DFT results

Q: What does G0W0 from r2SCAN give for scheelite-type strontium molybdate(VI) (start: r²SCAN)?
A: The least direct gap by G0W0 from r2SCAN is 6.23 eV and the excess of the least direct gap over the band gap by G0W0 from r2SCAN is 0.00 eV.